a free-standing (101) film of 8 cation layers cut from polar orthorhombic (Pca21) Hf0.5Zr0.5O2, polar axis c, Hf and Zr in alternate planes, in-plane lattice relaxed, with areas as cut, with 1 × (OH⁻ added on the positive face and H⁺ added on the negative face) per 37 Å² cell / HSE06 on r2SCAN+rVV10 geometries (remark: not checked against measurements; sensitive to the arrangement of H) / ΔE_vac (P+ surface minus P− surface) 0.01 eV
freestanding (111)-oriented HfO2 thin film 5 cation layers thick, cut from the ferroelectric orthorhombic Pca2_1 phase, polar axis c, with 1 × (Cl⁻ added on the positive face and H⁺ added on the negative face) per 45 Å² cell / r2SCAN+rVV10 (remark: not checked against measurements; sensitive to the arrangement of H) / ΔE_vac (P+ surface minus P− surface) 1.41 eV / ionization potential change ΔI compared with the bare slab (bulk valence band top to vacuum level, both faces averaged) -0.17 eV
freestanding (001)-oriented ZrO2 thin film 6 cation layers thick, cut from the ferroelectric orthorhombic Pca2_1 phase, polar axis c, with 1 H2O taken up on each face and 1 × (H⁺ taken off on the positive face and H⁺ added on the negative face) per 27 Å² cell / HSE06 on r2SCAN+rVV10 geometries (remark: not checked against measurements; sensitive to the arrangement of H) / ΔE_vac (P+ surface minus P− surface) 1.01 eV